Simulation summary

amorphous HfO<sub>2</sub> on an amorphous InGa<sub>3</sub>Zn<sub>2</sub>O<sub>8</sub> substrate, Hf atom (bonded to 6 O at 2.03 to 2.25 Å; 1.1 Å into the amorphous HfO2 from the interface) in a stack; PBEsol ΔSCF on HSE06 geometries (remark: atoms' shifts narrowly missed their lab check; one small model of the interface; the frozen core made Hf's shifts 21% too large in test molecules); core-level Hf 4f binding-energy shift (relative to the mean line inside the amorphous HfO2): 0.17 eV; initial-state part of the Hf 4f shift (relative to the mean line inside the amorphous HfO2): 0.15 eV; final-state (screening) part of the Hf 4f shift (relative to the mean line inside the amorphous HfO2): 0.02 eV
m-hafnia, Ca replacing Hf, charge -2, atom: Hf with 7 O at 2.00 to 2.26 Å, 3.3 Å from the defect; r2SCAN ΔSCF (remark: such values missed their lab check, which had only other elements; the frozen core may make Hf's shifts 10 to 20% too large); core-level Hf 4f binding-energy shift (relative to the perfect crystal): -0.60 eV; initial-state part of the Hf 4f shift (relative to the perfect crystal): -0.59 eV; final-state (screening) part of the Hf 4f shift (relative to the perfect crystal): -0.01 eV